DFT results

| compound | space group | system | theory | surface formation energy [J m-2] |
|---|---|---|---|---|
| La2Sn2O7 | Fd-3m | (111) surface | r2SCAN | 1.4 |